{"compound": "tetragonal Ti₂Pt", "space_group": "I4/mmm", "method": "GGA-PBEsol", "heat of formation [eV atom⁻¹]": -0.72}
{"compound": "cubic RbKMnF₆", "space_group": "F4̄3m", "method": "HSE", "lattice constant a [Å]": 8.478, "mass per unit volume [g/cc]": 3.199, "avg. NN distance rNN [Å]": 2.072, "shortest interatomic distance [Å]": 1.802}
{"compound": "tetragonal V₅S₄", "space_group": "I4/m", "system": "Ag_{V} (12-fold site), 1 in every 15 substituted", "method": "HSEsol", "density of electronic states g(E) within roughly 0.4 eV on either side of the Fermi level [states/eV per atom]": 0.414}
{"compound": "tetragonal Mg₂ZrPt₃", "space_group": "P4/mmm", "method": "WC", "density of electronic states g(E) within roughly 0.4 eV on either side of the Fermi level [states/eV per atom]": 0.491}
{"compound": "orthorhombic Ge₃Si", "space_group": "Pmma", "system": "Al_{Ge} (site 3 of 3), 1 in every 24 substituted", "method": "r²SCAN", "substitution energy [eV]": 0.54}
{"compound": "monoclinic Zr₂TiSe₃Te₃", "space_group": "Cm", "system": "sheet, number of layers: 1", "method": "LDA", "remark": "doubtful", "E_vac − EF [eV]": 5.23}
{"compound": "VPt₃", "system": "(001) film, t_film ≈ 9 Å, surface ∥ parent {0001}_hex", "method": "GGA-PBEsol", "lattice constant a [Å]": 4.762, "length of lattice vector b [Å]": 5.436, "avg. NN distance rNN [Å]": 2.613, "thickness between the outermost atoms [Å]": 6.714}
{"compound": "monoclinic Zn₇Se₂Te₅", "space_group": "Cm", "system": "Cl_{Te} (site 5 of 5), 1 in every 15 substituted", "method": "HSE", "substitution energy [eV]": 1.14}